DFT results

BiAlTeO6 [P312] | DFT-HSE06 | calculated energy band gap: 3.88 eV
AlSbO₃ [Pcca] | DFT-HSE06 | net magnetic moment μ: 0.00 μ_B/atom
PdCu₈ [I4/mmm] | DFT-r2SCAN | bulk resistivity at room temperature: 2.4 μΩ-cm
CaBi₂(150) surface [Cmcm] | r2SCAN+rVV10 | workfunction: 3.70 eV